Computed values

Ag$_{3}$AuIn$_{8}$ in #72
functional: r²SCAN
formation enthalpy: -0.08 eV per atom

MnP-type PtSi
functional: r²SCAN
electronic DOS in a window of about ±0.4 eV centered on the Fermi energy: 0.236 states/eV per atom
arithmetic mean of the Voigt and Reuss shear moduli: 75.83 GPa
Hill Young's modulus E$_{H}$: 200.6 GPa
Poisson's ratio (Voigt–Reuss–Hill average): 0.323
speed of sound (longitudinal, polycrystalline): 4.857 km s⁻¹
S-wave velocity of the polycrystalline material: 2.484 km s⁻¹

Zr$_{5}$Ru$_{4}$Ni in #123
functional: MACE-MPA-0 (machine-learned potential)
V/N: 17.5 A^3/atom

In$_{3}$Ga$_{3}$AsSb$_{5}$ in #8
functional: r²SCAN
electronic DOS in a window of about ±0.4 eV centered on the Fermi energy: 0.054 states/eV per atom

Sc$_{8}$In$_{4}$Al$_{4}$ON$_{15}$ in #160
functional: HSE
calculated largest eigenvalue gap in the neighborhood of the Fermi level: 1.876 eV
calculated E$_{LUMO}$ − E$_{HOMO}$: 0.000 eV

SnSi2 in Pm
functional: HSE
calculated largest eigenvalue gap in the neighborhood of the Fermi level: 0.795 eV
calculated E$_{LUMO}$ − E$_{HOMO}$: 0.795 eV

Rb2PdO2 in Cmc21
functional: WC
remark: doubtful: it includes the strain energy of another functional's geometry
formation enthalpy: -1.13 eV per atom

CaScCu$_{2}$Ge$_{2}$ in #164, neutral scandium vacancy ($\mathrm{V_{Sc}}$), 24-atom supercell, referenced to the pure elements
functional: r²SCAN
defect formation energy: 3.03 eV

Ti$_{2}$FePtSb$_{2}$ in #122
functional: HISS
remark: doubtful
average electron effective mass: 2.04 mₑ

YLu3Cu4C4 in I-42m
functional: HSE
V/N: 15.3 A^3/atom

SrCaSb in #139, (1 0 0) surface plane, film thickness 7.2 Å
functional: r2SCAN+D3(BJ)+SOC
work function: 2.88 eV

Hf$_{5}$Co$_{4}$Pd in #123, (1 0 1) surface plane, film thickness 9.2 Å
functional: r²SCAN
work function: 3.96 eV

4H-ZnS, tin-for-sulfur substitution ($\mathrm{Sn_{S}}$) (site 1 of 2), 1 in every 16 substituted
functional: r2SCAN+D3(BJ)-ATM
remark: doubtful: the moment doesn't fit the electron count, so bands are partly filled on this k-mesh
net spin magnetic moment per cell: 0.625 μB
highest spin moment of any atom: 0.121 μB

δ-TiH2 in Fm-3m, (111) surface, 12.6 Å film
functional: LDA
remark: doubtful: it includes the strain energy of another functional's geometry
surface formation energy: 1.77 J/m2

TaFe$_{2}$Al in #123, neutral tantalum-on-aluminum antisite ($\mathrm{Ta_{Al}}$), 32-atom supercell, referenced to the pure elements
functional: r2SCAN+rVV10
defect formation energy: 1.15 eV

GaAlP2 in Pmm2, neutral P-on-Al antisite (site 1 of 2), 48-atom cell, from the pure elements
functional: r²SCAN
defect formation energy: 3.50 eV

LaAu$_{2}$GaSn in #129, (1 0 0) surface plane, film thickness 4.5 Å
functional: r2SCAN+SOC
electronic DOS in a window of about ±0.2 eV centered on the Fermi energy: 0.628 states/eV per atom

HgBiAs in #160, (11$\bar{2}$0) surface plane, film thickness 4.0 Å
functional: r²SCAN
work function: 4.48 eV

CaAu6Si2 in P4/mmm, Cu substituting for Au (14-fold site), 1 in 24
functional: r²SCAN
electronic DOS in a window of about ±0.4 eV centered on the Fermi energy: 0.282 states/eV per atom

CdHgOSe in #29, (1 0 0) surface plane, film thickness 6.7 Å
functional: r²SCAN
CBM depth below vacuum: 4.74 eV

TiCoAl$_{5}$ in #123
functional: SCAN
electronic DOS in a window of about ±0.4 eV centered on the Fermi energy: 0.393 states/eV per atom

Ba$_{2}$CdPoO$_{6}$ in #225
functional: GGA-PBEsol
calculated largest eigenvalue gap in the neighborhood of the Fermi level: 1.647 eV
calculated E$_{LUMO}$ − E$_{HOMO}$: 0.000 eV

Mg2VBr6 in C2/m
functional: r²SCAN
net spin moment: 0.33 μ_B/atom

RaCd2P2 in P-3m1
functional: BEEF-vdW
average electron effective mass: 0.08 mₑ